First-principles data

When YAlCO in R-3m (-0.8% uniaxial strain along [11-20]) is calculated with MS0, the m_h* (harmonic average over directions) is 0.416 m_e.
When rubidium lead trichloride in R-3 is calculated with DFT-PBEsol, the m_h* (harmonic average over directions) is 3.523 m_e.
When ZrTi3Pd4In2Sb2 in C2 is calculated with DFT-r2SCAN, the m_h* (harmonic average over directions) is 0.861 m_e.
When Ruddlesden-Popper strontium orthotitanate is calculated with DFT-PBEsol, the m_h* (harmonic average over directions) is 1.437 m_e.
When NaClF in I4/mmm is calculated with DFT-PBEsol, the m_h* (harmonic average over directions) is 1.753 m_e.
When Cd3ZnS3Se in Amm2 is calculated with DFT (LDA), the m_h* (harmonic average over directions) is 0.228 m_e.
We ran rSCAN on sodium bisulfide in Aem2 (in the AgHS lattice) and found that its m_h* (harmonic average over directions) is 1.159 m_e.
When GaAlAs2 in P3m1 (in the GaAlP2 lattice) is calculated with DFT-r2SCAN, the m_h* (harmonic average over directions) is 0.273 m_e.